When W incorporated on the Ge sublattice in beta-molybdenum digermanide (space group I4/mmm, no. 139) (1 in 18) is calculated with SOGGA (remark: doubtful: it includes the strain energy of another functional's geometry), the substitution energy is 2.85 eV.
We ran r²SCAN on Ga substituting for In in MgZr2In (space group P4/mmm) (1 in 8) and found that its substitution energy is -0.10 eV.
We ran PBEsol+D3(BJ) on Pb incorporated on the P sublattice (3-fold site) in MgP₂ (space group Cmce, no. 64) (1 in 48) (remark: doubtful: it includes the strain energy of another functional's geometry) and found that its substitution energy is 2.25 eV.
We ran PET-OMAD-S (machine-learned potential) on Ge incorporated on the Si sublattice (9-fold site) in BaRh₆Si₄ (space group P-6m2, no. 187) (1 in 12) and found that its substitution energy is 0.96 eV.
When Au incorporated on the Ni sublattice in Pt₃Ni₂CuAl₆ (space group P2/m, no. 10) (1 in 4) is calculated with LDA (remark: doubtful: it includes the strain energy of another functional's geometry), the substitution energy is 0.74 eV.
We ran PET-OMat-S (machine-learned potential) on Mn incorporated on the Ni sublattice in V₆IrNi (space group Pm-3, no. 200) (1 in 4) and found that its substitution energy is -0.16 eV.
When P incorporated on the As sublattice in Na₂RaAs₂ (space group I4/mmm, no. 139) (1 in 18) is calculated with r²SCAN, the substitution energy is 0.24 eV.
We ran AM05 on In incorporated on the Ca sublattice in calcium scandate (space group Cmcm, no. 63) (1 in 6) (remark: doubtful: it includes the strain energy of another functional's geometry) and found that its substitution energy is 5.12 eV.